First-principles data

formula & case & functional & mean bond length ⟨Sb–Cl⟩ [angstrom] & average antimony–hydroxide bond distance [angstrom] & number of hydrogen bonds donated to outer-sphere water molecules & number of solute–outer water hydrogen bonds with the solute as acceptor \\
\hline
[SbCl$_2$(OH)$_4$]⁻(aq) & geometry: octahedral, multiplicity: 1 & B3LYP-D4/C-PCM with 12 explicit outer waters & 2.449 & 2.012 & 4 & 6 \\